First-principles data

Within HISS, Zr on Hf's site next to a vacancy of O in monoclinic HfO2 in P21/c (on the O site with 3 Hf neighbours at a mean 2.08 Å, net spin 0 μB at charge +2 and 1 μB at charge +1) (remark: the host also self-traps holes; such values missed their lab check) is found to have a spectral width of the emission at T = 0 K (h⁺ capture, initial q = +1) of 0.54 eV.
Within a mean-field microkinetic model on rev-vdW-DF2 (worse than guessing on published processes), a thermal ALD recipe for CoSi2 that doses cobalt 2,4-pentanedionate (Co(acac)2) and then SiH2I2 onto the Si-terminated CoSi2(111) substrate (doses: 10 Pa for 2 s then 100 Pa for 10 s, with 5 s purges, acac: acetylacetonate) (remark: this model missed its lab check; growth from the precursor alone may be false; the model has no sink for the precursor's carbon, so any that stays limits growth; saturation is unsure, as dense layers rebuild the surface; no growth of CoSi2, with solid SiO2 favoured; that may be false, as this functional puts deposition too far uphill; not yet steady) is found to have a net Co atom uptake per ALD cycle at 200 °C of 0.00 atoms/nm² and a net Si atom uptake per ALD cycle at 200 °C of 0.017 atoms/nm².
Within HISS, interstitial H near the interface of SiO2 on Si0.75Ge0.25(001) strained to Si (5.6 Å into the amorphous SiO2 from interface 1, bonded to 1 O at charge +1, bonded to 1 Si at charge -1) (remark: one site in one model; a metastable level in HSE06; its depth differs with its charge; the same calculation in HSE06 missed its lab check) is found to have a thermodynamic charge-state transition energy (0/-1) from the valence band top of Si0.75Ge0.25 of 0.40 eV.
Within PBEsol on rescaled r2SCAN geometries, a freestanding 1.04-nm-thick (100)-oriented thin film of AlRu in Pm-3m (7 atomic layers, both faces Al-terminated, 300 K, current along [010]) (remark: not checked against measurements) is found to have a Sharvin conductance per width GSh/W at a Fermi-level offset of -0.2 eV of 14.8 G₀/nm, a Sharvin conductance per width GSh/W at a Fermi-level offset of -0.1 eV of 13.3 G₀/nm, a Sharvin conductance per width GSh/W at a Fermi-level offset of +0.1 eV of 8.99 G₀/nm and a Sharvin conductance per width GSh/W at a Fermi-level offset of +0.2 eV of 8.40 G₀/nm.
Within PBEsol, the antipolar Pbca phase of HfO2 with uncompensated oxygen vacancies at 3.12% of the oxygen sites (clamped to the polar phase's (001) plane at 0% biaxial strain, in its own lowest orientation, Hf32O62 cell) (remark: not checked against measurements) is found to have a shortest axis of the pseudocubic unit cell of 4.989 angstrom, an intermediate pseudocubic lattice constant of 5.014 angstrom and a pseudocubic long-axis length of 5.227 angstrom.
A gallium interstitial in zinc blende GaP (in its lowest form at each charge) was studied in HSE06 (remark: not checked against measurements), where its relaxation volume for q = +2, EF at the VBM equals 22.5 Å3, its relaxation volume for q = +2, EF at the CBM equals 16.0 Å3, its ∂E^f/∂ε_biax, (001) plane, tensile ε > 0, q = +2, EF = VBM equals -141 meV/% and its strain sensitivity of the charged-state formation energy at the VBM, q = +2, uniaxial tensile stress along [110], signed per unit tensile strain equals -69 meV/%.
Within PBE0-D3(BJ)//ωB97X-D3(BJ), the gas-phase dissociative electron attachment e⁻ + Fe(C4H6) → Fe⁻ + 1,3-C4H6 (ligand: butadiene) (remark: not checked against measurements) is found to have a thermochemical threshold at 0 K of 0.95 eV.
Within LAK + Landauer transport, Mo at the (10-13)[1-210] symmetric tilt grain boundary in hcp Ru (substituting for Ru, 4.5 solute atoms per nm²) (remark: the same calculation in r2SCAN missed its lab check on pure metals' clean boundaries; may not be converged) is found to have a solute-induced increase in specific grain boundary resistance of 0.084 fΩ m², a resistance–area product (RA) of 0.402 fΩ m², a mean electron reflectivity of 41.5 % and a conductance per area from the Landauer formula of 1.031 ×10¹⁵ S/m².
Within r2SCAN+rVV10, α-cristobalite SiO2(101) (4.9 single silanols nm⁻²) following replacement of 3.7 OH nm⁻² by F (1.63 nm² cell) is found to have a ΔE_vac vs. the unmodified surface (referenced to the potential deep in the slab) of 0.68 eV.
An O atom (neighbours Ga at 1.87 Å (which has 4 O), Zn at 1.90 Å (4 O), Zn at 1.95 Å (4 O), Zn at 2.21 Å (4 O)) in amorphous In-Ga-Zn-O (In:Ga:Zn = 1:3:6) (defect-free, quenched sample 3) was studied in r2SCAN ΔSCF (remark: not checked against measurements; a learned potential made the glass), where its O 1s XPS binding energy shift vs. the mean over O atoms in the defect-free film equals 0.18 eV.
CO adsorbed on Cl-terminated Si(100)-(2×1) with one Cl per dimer atom (coverage 0.85 per nm², intact) was studied in CCSD(T)-corrected RPA+rSE//r2SCAN+rVV10 (remark: not checked against measurements), where its Ead (negative values indicate attraction to the surface) equals -0.10 eV.
Substitutional lithium on the silicon site in sinoite (N2OSi2) was studied in r2SCAN with HSE06 band edges (remark: an unsure finite-size correction; the host's gap may be too narrow; the carriers probably lie mostly on the host's atoms), where its (+1/+3) defect level above the top of the valence band equals 0.72 eV and its (+1/+3) defect level below the bottom of the conduction band equals 5.89 eV.
Interstitial As in BN in F-43m was studied in r2SCAN (remark: the guest may have taken a host atom's site), where its Bader charge of the As atom in charge state +3 equals 2.22 e, its Bader charge of the As atom in charge state +1 equals 1.75 e, its Bader charge of the As atom in charge state 0 equals -0.85 e and its Bader charge of the As atom in charge state -1 equals -0.67 e.
the formation of the AsH3⁺/AlH3⁻ ion pair in electron collisions with free AlH3(AsH3) molecules was studied in PBE0-D3(BJ)//ωB97X-D3(BJ) (remark: not checked against measurements), where its thermochemical threshold at 0 K equals 9.73 eV.
gaseous SeMe⁺ (triplet, cation of: methylselenium) was studied in ωB97X-D3(BJ), where its Se–C separation equals 1.890 angstrom.
Within r2SCAN-D4/SMD//B3LYP-D4 with 12 explicit outer waters, the reaction [VO2(OH)2]⁻ + C4H6O6 ⇌ [VO2(C4H4O6)(H2O)]⁻ + H2O in aqueous solution (ligand, in any protonation state: L-tartrate) (remark: not checked against measurements, and ωB97M-V/SMD's mean absolute error on binding constants is 1.8 log units) is found to have a logarithmic equilibrium constant log K at 25 °C of 3.7.
the wurtzite polymorph of AlN with As substituting for 8.33 of every 100 anions (stress-free, Al48N44As4 cell, single domain) was studied in HSE06 (remark: the same calculation in r2SCAN+rVV10 missed its lab check), where its d33 equals 4.8 pm/V, its d31 equals -1.9 pm/V, its d15 equals -2.7 pm/V and its effective d33,f of a film clamped by its substrate, along c equals 3.85 pm/V.
Within rev-vdW-DF2, NH(ads) on tetragonal MoSi2(112), Si termination (1.24 nm² cell) (remark: not checked against measurements) is found to have an E_f per adsorbate at 0.8 nm⁻² (average, referenced to NH3(g) and H2(g)) of -0.60 eV, an E_f per adsorbate at 2.4 nm⁻² (average, referenced to NH3(g) and H2(g)) of -0.60 eV and an E_f per adsorbate at 4.8 nm⁻² (average, referenced to NH3(g) and H2(g)) of -0.55 eV.
H_i defect in amorphous In-Ga-Zn oxide, cation ratio In:Ga:Zn = 3:1:2 (168-atom sample no. 7) was studied in HISS (remark: a learned potential made the glass; the activation energy is too high, to judge by measurements), where its activation energy for long-range migration out of the deepest trap site, charge +1 equals 1.52 eV.
Within r2SCAN+rVV10, a free-standing (011) film of 8 cation layers cut from polar orthorhombic (Pca21) ZrO2 (polar axis c, with 2 × (OH⁻ added on the positive face and H⁺ added on the negative face) per 38 Å² cell) (remark: not checked against measurements; sensitive to the arrangement of H; the k-mesh can miss a band edge) is found to have an E_vac − E_CBM(bulk) at the positive polar face of 1.48 eV and an electron affinity E_vac − EC (bulk EC, surface with negative bound polarization charge) of 0.92 eV.
silicon–fluorine bond cleavage in SiF3-F by H3PO4 under aqueous conditions (3 further explicit waters, etchant at 1 mol/L, associative path) was studied in r2SCAN-D4/SMD//B3LYP-D4 (remark: this method missed its lab check; the change with temperature is unreliable), where its base-10 logarithm of the per-bond Eyring rate in s⁻¹ at 80 °C and an etchant concentration of 1 mol L⁻¹ equals 4.7 and its base-10 logarithm of the per-bond Eyring rate in s⁻¹ at 160 °C and an etchant concentration of 1 mol L⁻¹ equals 5.7.
SiH3OCH3* on Si-terminated NbSi2(10-12) was studied in rev-vdW-DF2 (remark: some starts fell apart, so it may be short-lived), where its O–Si bond length in the adsorbate equals 1.83 angstrom and its maximum Si-H bond length within the adsorbate equals 1.72 angstrom.
scission of PF3* into PF2* and F* on Si-terminated MnP-type RhSi(011) (cell axes ordered b < a < c) was studied in RPBE//rev-vdW-DF2 (remark: not checked against measurements), where its ΔEr (each adsorbed species calculated separately) equals -0.83 eV.
Within r2SCAN+rVV10, a C atom (bonded to O and 2 C, and to Mo of the surface; C-O 1.46 Å, C-C 1.47 to 1.50 Å, C-surface Mo 2.16 Å) of intact adsorbed hexafluoroacetylacetone (enol) on bare Mo(110) slab (coverage 0.89 per nm²) is found to have a height relative to the topmost heavy atom of the surface before adsorption of 2.1 angstrom.